| Crystal | Space group | System | Method | Remark | Result |
|---|---|---|---|---|---|
| C6MoN2Ti6V | No. 6 | - | r²SCAN+SOC | doubtful: it includes the strain energy of another functional's geometry | energy of mixing ΔE_mix (reference states: Ti3MoC3N and Ti3VC3N, both in space group R3m) -0.528 meV per atom |
| GaHfNi(10-10) surface | No. 189 | 11.8 Å thick layer | DFT-PBEsol | - | average DOS within approximately ±0.2 eV of the Fermi level 0.582 states/eV per atom |
| CaO4SnSr | No. 63 | - | WC | doubtful | hole effective mass (harmonic mean over directions) 1.276 m_0 |
| Y2Pt8P | Cm | neutral N interstitial, 33-atom cell | optB88-vdW | - | average DOS within approximately ±0.4 eV of the Fermi level 0.445 states/eV per atom |
| TiPd | - | (100) film, about 11 Å thick, with Au for the outermost Pd | DFT (LDA) | - | average DOS within approximately ±0.2 eV of the Fermi level 1.415 states/eV per atom |
| CuGaZn3(100) surface | No. 63 | 8.6 Å thick layer | MS1 | doubtful | average DOS within approximately ±0.2 eV of the Fermi level 0.322 states/eV per atom |
| La2Ir4SbAs3 | P-4m2 | neutral Ir vacancy (site 2 of 3), 30-atom cell, from the pure elements | r²SCAN+D3(BJ)-ATM+SOC | doubtful: it includes the strain energy of another functional's geometry | energy of formation 0.26 eV |
| Be17Ta2 | No. 166 | neutral beryllium antisite on the tantalum site (BeTa), supercell size: 38 atoms | SCAN | - | average DOS within approximately ±0.4 eV of the Fermi level 0.149 states/eV per atom |